DFT results

With HSE06, we obtain for Cu on Si's site in 4H-SiC [P63mc] (4H polytype, charge -2, spin 1/2, on the hexagonal site of Si, about Cs symmetry, nucleus: Si with 4 C at 1.81 to 1.91 Å, 3.08 Å from the atom with the most spin, mean of 2 alike) a net spin within the atom's Voronoi cell of 0.004 electrons, a s-projected spin magnetization within the atom's PAW sphere of 0.001 electrons and a p contribution to the site's PAW-sphere spin magnetisation of 0.002 electrons.

Calculations on the Ta_Hf defect in monoclinic hafnium oxide [P21/c, #14] (charge -1, spin 1, about C1 symmetry, nucleus: Hf with 7 O at 2.06 to 2.24 Å, 4.04 Å from the atom with the most spin) with DD-PBE0 on HSE06 geometries yield a net spin within the atom's Voronoi cell of 0.008 electrons.

Calculations on the Au_Si defect in diamond cubic silicon [Fd-3m, #227] (charge 0, spin 1/2, about C1 symmetry, nucleus: Si with 4 Si at 2.35 to 2.36 Å, 5.96 Å from the atom with the most spin) with DD-PBE0 on HSE06 geometries (remark: not the lowest state that a search found; the ground state is unsure) yield a net spin within the atom's Voronoi cell of 0.027 electrons.

With r²SCAN on HSE06 geometries, we obtain for the O_i defect in beta-silicon nitride [P63/m, #176] (charge -1, spin 1/2, about Cs symmetry, nucleus: Si with 1 O at 1.76 Å and 4 N at 1.77 to 1.92 Å, 1.76 Å from the atom with the most spin) (remark: this charge is never the stable one) a net spin within the atom's Voronoi cell of -0.011 electrons.

Calculations on a V_N-Al_Si pair in sinoite (disilicon dinitride oxide) (charge +1, spin 1/2, about C1 symmetry, nucleus: Si with 1 O at 1.59 Å and 2 N at 1.69 to 1.70 Å, with the most spin) with r²SCAN on HSE06 geometries (remark: this charge is never the stable one; not fully relaxed) yield a net spin within the atom's Voronoi cell of 0.346 electrons.

Calculations on F on O's site next to interstitial H in HfZrO4 [Pc] (polar orthorhombic phase, Hf and Zr in alternate (001) planes, charge -1, spin 1/2, on the O site with 1 Hf and 2 Zr at a mean 2.11 Å, about C1 symmetry, nucleus: Hf with 7 O at 2.04 to 2.25 Å, 3.45 Å from the atom with the most spin) with HSE06 (remark: this charge is never the stable one) yield a net spin within the atom's Voronoi cell of 0.005 electrons and an atomic d spin population ρ_d (PAW sphere) of 0.005 electrons.

With DD-PBE0 on HSE06 geometries, we obtain for Ag on Si's site in alpha-quartz SiO2 [P3221] (charge -2, spin 1/2, about C2 symmetry, nucleus: Si with 4 O at 1.59 to 1.62 Å, 6.23 Å from the atom with the most spin, mean of 2 alike) a net spin within the atom's Voronoi cell of 0.000 electrons.

With r²SCAN on HSE06 geometries, we obtain for a V_P-V_Ga pair in zinc-blende gallium phosphide [F-43m, #216] (charge +2, spin 1, about Cs symmetry, nucleus: P with 3 Ga at 2.35 to 2.36 Å, with the most spin) a net spin within the atom's Voronoi cell of 0.531 electrons.

Calculations on Cl on O's site next to a vacancy of Al in α-Al2O3 [R-3c] (charge +1, spin 1/2, about C1 symmetry, nucleus: Al with 6 O at 1.80 to 1.98 Å, 1.92 Å from the atom with the most spin) with r²SCAN on HSE06 geometries (remark: the ground state is unsure) yield a net spin within the atom's Voronoi cell of -0.004 electrons.

With PBEsol on HSE06 geometries, we obtain for the Ti_i defect in wurtzite gallium nitride (charge +1, spin 3/2, about C3v symmetry, nucleus: Ti with 6 N at 2.18 to 2.38 Å and 6 Ga at 2.34 to 2.56 Å, part of the defect and with the most spin) (remark: the ground state is unsure) a net spin within the atom's Voronoi cell of 1.643 electrons.